Computed values

formula	case	method	remark	result
wurtzite GaN	Mg-for-Ga substitution complexed with an interstitial F atom (Mg(Ga)–F(i)), in its lowest form at each charge	hybrid DFT (HSE06)	not checked against measurements	transition level above valence band (0/-1) 1.28 eV; pressure coefficient of the transition level's height above the valence band (0/-1) -1 meV/GPa; pressure coefficient of the transition level's depth below the conduction band (0/-1) 39 meV/GPa
amorphous MgSiO3 with one added Ru atom	mean over cells' lowest sites	DD-PBE0 on r2SCAN geometries	not checked against measurements; a learned potential made the glass	transition level above valence band (+4/+3) 1.60 eV; transition level above valence band (+3/+2) 3.20 eV; transition level above valence band (+2/+1) 3.73 eV; transition level above valence band (+1/0) 5.43 eV; transition level above valence band (0/-1) 5.44 eV
amorphous indium zinc oxide with an atomic In:Zn ratio of 1:2	Zn atom (bonded to 4 O at 1.94 to 2.13 Å), defect-free, quenched sample 1	r2SCAN with semicore states	such values missed their lab check; a learned potential made the glass	quadrupole coupling C_Q of ⁶⁷Zn 23.3 MHz
SiO2 on relaxed Si0.75Ge0.25(001)	Ge atom (bonded to 3 Si at 2.42 to 2.43 Å and 1 Ge at 2.47 Å; 2.3 Å into the Si0.75Ge0.25 from the interface) in a stack	HSE06 ΔSCF	atoms' shifts narrowly missed their lab check; one small model of the interface; the alloy is an ordered stand-in	core-level Ge 2p binding-energy shift (relative to the mean line inside the Si0.75Ge0.25) 0.04 eV
gas-phase electron-impact dissociative ionization ZnH(OH) + e⁻ → H⁺ + Zn(OH) + 2e⁻	-	B2GP-PLYP-D3(BJ)//ωB97X-D3(BJ)	not checked against measurements	thermochemical threshold energy at 0 K 16.95 eV
β-Si3N4	Si self-interstitial (Si(i)), charge -1, spin 1/2, about Cs symmetry, nucleus: N with 3 Si at 1.74 to 1.76 Å, 3.07 Å from the atom with the most spin, mean of 2 alike	PBEsol on HSE06 geometries	-	isotropic ¹⁴N hyperfine coupling a 3.56 MHz; axial ¹⁴N hyperfine coupling b (A∥ = a + 2b) 0.90 MHz; quadrupole coupling eQVzz/h of ¹⁴N -2.23 MHz; net spin on the atom (in its Voronoi cell) 0.025 electrons
diamond cubic Si	substitutional Sn (Sn(Si)), neutral, 1e20 defects/cm³	HSE06 (partly with r2SCAN force constants) + T-matrix and Boltzmann transport	the same calculation in r2SCAN missed its lab check	mean phonon-defect scattering rate from the mass change alone (1 THz) 0.32 ns⁻¹; mean phonon-defect scattering rate from the mass change alone (1.5 THz) 2.2 ns⁻¹; mean phonon-defect scattering rate from the mass change alone (2 THz) 12 ns⁻¹; mean phonon-defect scattering rate from the mass change alone (3 THz) 310 ns⁻¹; mean phonon-defect scattering rate from the mass change alone (4 THz) 89 ns⁻¹; mean phonon-defect scattering rate from the mass change alone (6 THz) 60 ns⁻¹
clean W(110)	reaction Ta(NtBu)(NMe2)3 → Ta(NtBu)(NMe2)2* + NMe2* (Ta(NtBu)(NMe2)3 = (tert-butylimido)tris(dimethylamido)tantalum), 1.13 nm² cell	optB88-vdW//r2SCAN+rVV10	not checked against measurements	reaction energy (from the separated reactants to the adsorbed products) -4.26 eV